First-principles data

At the r²SCAN+rVV10 level, ReUO$_{6}$ (P2$_{1}$/c, monoclinic) shows an atomic volume of 15.5 A^3/atom.

At the r2SCAN meta-GGA level, MnMoSi (Pnma, orthorhombic) shows an atomic volume of 13.6 A^3/atom.

At the r2SCAN meta-GGA level, zinc nitride (R-3m, rhombohedral) (treated as non-magnetic) shows an atomic volume of 12.9 A^3/atom.

According to r2SCAN meta-GGA, OsNa$_{2}$F$_{7}$ (P6$_{3}$mc, hexagonal) has an atomic volume of 13.8 A^3/atom.